{"compound": "AgCu2TaSe4", "space_group": "P-42m", "method": "r²SCAN+rVV10", "theoretical density [g/cc]": 6.28, "decomposition energy (negative if stable) [meV per atom]": 0, "E_coh per atom [eV/atom]": 4.35}
{"compound": "Sn3Na2CsSb3", "space_group": "P3m1", "method": "r²SCAN+rVV10", "theoretical density [g/cc]": 4.83, "decomposition energy (negative if stable) [meV per atom]": 10, "E_coh per atom [eV/atom]": 2.78}
{"compound": "InNb4Ta2Sb", "space_group": "Pmmm", "method": "DFT-r2SCAN", "theoretical density [g/cc]": 10.86, "decomposition energy (negative if stable) [meV per atom]": 59, "E_coh per atom [eV/atom]": 5.98, "D(E_F) [per eV per atom]": 1.12}
{"compound": "CoBa2B6O12", "space_group": "R-3", "method": "r²SCAN+U", "theoretical density [g/cc]": 4.07, "decomposition energy (negative if stable) [meV per atom]": 2}
{"compound": "ThCoSb", "space_group": "F-43m", "method": "DFT-r2SCAN", "theoretical density [g/cc]": 9.98, "decomposition energy (negative if stable) [meV per atom]": 46, "E_coh per atom [eV/atom]": 5.09}
{"compound": "Ti3PbO7", "space_group": "C2/c", "method": "DFT-r2SCAN", "theoretical density [g/cc]": 5.93, "decomposition energy (negative if stable) [meV per atom]": 73, "E_coh per atom [eV/atom]": 6.25, "measured": "Ti3PbO7 (monoclinic, P21/m): density = 5790 kg/m³"}
{"compound": "VNbTiO6", "space_group": "P2_1", "method": "DFT-r2SCAN", "theoretical density [g/cc]": 4.91, "decomposition energy (negative if stable) [meV per atom]": 2, "E_coh per atom [eV/atom]": 6.62}
{"compound": "Al6O19P4", "space_group": "C2", "method": "DFT-r2SCAN", "theoretical density [g/cc]": 2.63, "decomposition energy (negative if stable) [meV per atom]": 40, "E_coh per atom [eV/atom]": 5.97}
{"compound": "InCd", "space_group": "R-3m", "method": "r²SCAN+rVV10", "theoretical density [g/cc]": 7.98, "decomposition energy (negative if stable) [meV per atom]": 24, "E_coh per atom [eV/atom]": 1.96, "D(E_F) [per eV per atom]": 0.32}
{"compound": "SnGeTe2", "space_group": "Pm", "method": "r²SCAN+rVV10", "theoretical density [g/cc]": 6.15, "decomposition energy (negative if stable) [meV per atom]": 34, "E_coh per atom [eV/atom]": 3.28}
{"compound": "Nd3NiGa10", "space_group": "Pmmm", "method": "DFT-r2SCAN", "theoretical density [g/cc]": 7.21, "decomposition energy (negative if stable) [meV per atom]": -19, "D(E_F) [per eV per atom]": 0.24}
{"compound": "Zr2MnNi3Sb3", "space_group": "Imm2", "method": "DFT-r2SCAN", "theoretical density [g/cc]": 7.73, "decomposition energy (negative if stable) [meV per atom]": 14, "E_coh per atom [eV/atom]": 4.65, "D(E_F) [per eV per atom]": 0.34}